Calculated properties

pristine C54 TiSi2(001), Cl atom (bonded to Ti of the surface) of reacted TaCl5 (split into Cl4Ta (on Si and Ti) and Cl (on Ti)), coverage 0.64 per nm²
functional: r2SCAN+rVV10
remark: the thin slab distorts; the surface is metastable, as it has a lower form; other products may be lower
r(Cl_ads–Ti_surf): 2.26 Å
height above the topmost non-hydrogen atom of the adsorbate-free surface: 2.4 Å